Formula  System  Functional  Remark  Excess normal force per unit width per face along the 4.90 Å cell edge (positive in tension) [N/m]  Excess stress per surface transverse to the 4.90 Å cell edge (positive values tensile) [N/m]  abs. excess shear stress (per face, along the 4.90 Å cell axis) [N/m]
vacuum-separated HfO2 (001) slab containing 2 cation planes and constructed from the nonpolar orthorhombic structure (space group Pbcn)  pristine surface, indexed using lattice parameters 4.9, 5.7 and 5.2 Å  r²SCAN+rVV10  not checked against measurements; the film left that phase as it relaxed, and what it became depends on the search  0.34  3.40  4.89